Simulation summary

(0 0 1)-oriented monoclinic MnO5Se2 surface [C2/c], 7.6 Å slab / HSE06 hybrid DFT / mean distance to the closest neighbouring atom 1.733 Å / film thickness (nucleus to nucleus) 6.758 Å / shortest interatomic distance 1.644 Å
(1 0 1)-oriented tetragonal AuIn8 surface [I4/mmm], 8.2 Å slab / GGA-PBEsol / mean distance to the closest neighbouring atom 2.937 Å / film thickness (nucleus to nucleus) 6.484 Å / shortest interatomic distance 2.837 Å
LaYBi2 [R-3m], (11-20) surface, 9.1 Å film / r2SCAN meta-GGA / mean distance to the closest neighbouring atom 3.131 Å / film thickness (nucleus to nucleus) 7.171 Å / shortest interatomic distance 3.033 Å
(11-20)-oriented hexagonal AuInZr surface [P6_3mc], 4.6 Å slab / r2SCAN meta-GGA / mean distance to the closest neighbouring atom 2.864 Å / film thickness (nucleus to nucleus) 3.158 Å / shortest interatomic distance 2.852 Å
Hf2TiGe2 [P4/mbm], (101) surface, 9.8 Å film / r2SCAN meta-GGA / mean distance to the closest neighbouring atom 2.631 Å / film thickness (nucleus to nucleus) 9.113 Å / shortest interatomic distance 2.541 Å
MnCo2Al [Fm-3m], (110) surface, 9.9 Å film / GGA-PBEsol / mean distance to the closest neighbouring atom 2.400 Å / film thickness (nucleus to nucleus) 8.138 Å / shortest interatomic distance 2.341 Å
(0 1 0)-oriented monoclinic Ba2PdPt surface [P2_1/m], 4.6 Å slab / r2SCAN meta-GGA / mean distance to the closest neighbouring atom 2.884 Å / film thickness (nucleus to nucleus) 3.685 Å / shortest interatomic distance 2.644 Å
Fe2Pt2Ni5 [C2/m], (001) surface, 12.5 Å film / GGA-PBEsol / mean distance to the closest neighbouring atom 2.448 Å / film thickness (nucleus to nucleus) 10.31 Å / shortest interatomic distance 2.405 Å
TiTa [P4/nmm], (100) surface, 14.7 Å film / r2SCAN meta-GGA / mean distance to the closest neighbouring atom 2.780 Å / film thickness (nucleus to nucleus) 12.99 Å / shortest interatomic distance 2.715 Å
(1 0 1)-oriented tetragonal BaGe2Rh2 surface [I4/mmm], 11.8 Å slab / r2SCAN meta-GGA / mean distance to the closest neighbouring atom 2.612 Å / film thickness (nucleus to nucleus) 10.66 Å / shortest interatomic distance 2.358 Å
(11-20)-oriented rhombohedral Bi2Cs5Cu surface [R-3m], 9.7 Å slab / HSE06 hybrid DFT / mean distance to the closest neighbouring atom 3.269 Å / film thickness (nucleus to nucleus) 7.510 Å / shortest interatomic distance 2.598 Å
(10-10)-oriented rhombohedral Bi2Li4Sr surface [R-3m], 4.1 Å slab / GGA-PBEsol / mean distance to the closest neighbouring atom 2.746 Å / film thickness (nucleus to nucleus) 4.334 Å / shortest interatomic distance 2.536 Å
Ir5Rh4 [I4/mmm], (001) surface, 3.8 Å film / r2SCAN meta-GGA / mean distance to the closest neighbouring atom 2.563 Å / film thickness (nucleus to nucleus) 2.160 Å / shortest interatomic distance 2.541 Å
monoclinic Se4SnTi [P2/c], atomically thin sheet, layer count 1 / HSE06+D3 / mean distance to the closest neighbouring atom 2.569 Å / thickness excluding van der Waals radii 3.082 Å / unit-cell edge length a 6.358 Å / unit cell dimension b 7.473 Å
CrRh4, (110)-oriented film, around 13 Å thick, {210} surface in the parent cubic setting, substitutional Ir on the outermost Rh sites / GGA-PBEsol / mean distance to the closest neighbouring atom 2.543 Å / thickness excluding van der Waals radii 11.32 Å / separation between a replacement atom and the closest atom in the rest of the thin film 2.449 Å
Rh8V, (100)-oriented film, around 8 Å thick, {110} surface in the parent cubic setting, substitutional Ir on the outermost Rh sites / GGA-PBEsol / mean distance to the closest neighbouring atom 2.567 Å / thickness excluding van der Waals radii 6.513 Å / separation between a replacement atom and the closest atom in the rest of the thin film 2.525 Å
(0001)-oriented rhombohedral Co2NbNi surface [R-3m], 18.5 Å slab / GGA-PBEsol / mean distance to the closest neighbouring atom 2.474 Å / film thickness (nucleus to nucleus) 16.50 Å / shortest interatomic distance 2.419 Å
(1 0 0)-oriented monoclinic BiLuO4 surface [P2_1/c], 7.6 Å slab / r2SCAN meta-GGA / mean distance to the closest neighbouring atom 2.094 Å / film thickness (nucleus to nucleus) 6.014 Å / shortest interatomic distance 2.053 Å
(11-20)-oriented rhombohedral Ga4HgP4Se surface [R3m], 5.8 Å slab / HSE06 hybrid DFT / mean distance to the closest neighbouring atom 2.359 Å / film thickness (nucleus to nucleus) 4.697 Å / shortest interatomic distance 2.318 Å
BiF6Fr2, (10-11)-oriented film, slab thickness of about 8 Å, indexed in the ordered cell, F atoms nearest the surface replaced with Br / GGA-PBEsol / mean distance to the closest neighbouring atom 2.520 Å / thickness excluding van der Waals radii 8.901 Å / separation between a replacement atom and the closest atom in the rest of the thin film 3.037 Å
(1 0 1)-oriented tetragonal B2V3 surface [P4/mbm], 9.2 Å slab / r2SCAN meta-GGA / mean distance to the closest neighbouring atom 2.045 Å / film thickness (nucleus to nucleus) 8.587 Å / shortest interatomic distance 1.744 Å
(0 1 0)-oriented monoclinic CoNiZr2 surface [P2_1/m], 8.0 Å slab / r2SCAN meta-GGA / mean distance to the closest neighbouring atom 2.506 Å / film thickness (nucleus to nucleus) 5.920 Å / shortest interatomic distance 2.464 Å
SrPtZn [P-62m], (10-10) surface, 12.5 Å film / r2SCAN meta-GGA / mean distance to the closest neighbouring atom 2.760 Å / film thickness (nucleus to nucleus) 11.86 Å / shortest interatomic distance 2.600 Å
(1 0 0)-oriented monoclinic Co2Pt surface [C2/m], 3.9 Å slab / GGA-PBEsol / mean distance to the closest neighbouring atom 2.442 Å / film thickness (nucleus to nucleus) 2.544 Å / shortest interatomic distance 2.408 Å